Computed values

With HSE06, we obtain for Cd on In's site in bixbyite In2O3 (space group Ia-3) (charge 0, spin 1/2, on the In site with 6 O at a mean 2.19 Å, about C2 symmetry, nucleus: In with 6 O at 2.17 to 2.19 Å, 2.19 Å from the atom with the most spin, mean of 2 alike) a quadrupolar coupling constant C$_{Q}$ of ¹¹⁵In of 158 MHz, an asymmetry of the EFG tensor of 0.03, a spin-up minus spin-down electron count in the atom's Voronoi cell of -0.002 electrons, a N$_{s}$↑ − N$_{s}$↓ in the atom's PAW sphere of -0.003 electrons, a p-projected spin magnetization within the atom's PAW sphere of -0.002 electrons and an integrated d spin density inside the atomic PAW sphere of 0.003 electrons.